reaction Al(CH3)(Cp)* → Al(CH3)* + (Cp)* on Al-terminated NiAl(100); harmonic transition-state theory on RPBE//rev-vdW-DF2 (remark: no saddle, as the path falls straight to the products); log10 of the backward rate constant in s⁻¹ (300 °C, per site at unit coverages) 0.0
MoOF4(ads) → MoOF3(ads) + F(ads) on Mo(110) at an O precoverage of 10.7 nm⁻², 1.12 nm² surface supercell; harmonic transition-state theory on rev-vdW-DF2 (remark: this method missed its lab check on clean surfaces' barriers; the layer rearranges into a higher form than its reference, and a lower one may exist; the layer has a lower arrangement that the search missed); log10 of the backward rate constant in s⁻¹ (300 °C, per site at unit coverages) 2.8
reaction Si2H6* → 2 SiH3* on Ni/Si-terminated NiSi(111) precovered with 1.3 iPr-amd per nm², 1.54 nm² cell, iPr-amd: N,N'-diisopropylacetamidinate; harmonic transition-state theory on r2SCAN+rVV10//rev-vdW-DF2 (remark: the same calculation in rev-vdW-DF2 missed its lab check on clean surfaces' barriers); log10 of the backward rate constant in s⁻¹ (300 °C, per site at unit coverages) -3.3
dissociation of adsorbed RuO(C6H6) into adsorbed Ru(C6H6) and O on Ru(10-11); harmonic transition-state theory on RPBE//rev-vdW-DF2 (remark: an adsorbate's ring lies on the surface, and has nearly left its metal; close to its periodic image, so may depend on the cell's size); log10 of the backward rate constant in s⁻¹ (300 °C, per site at unit coverages) 9.1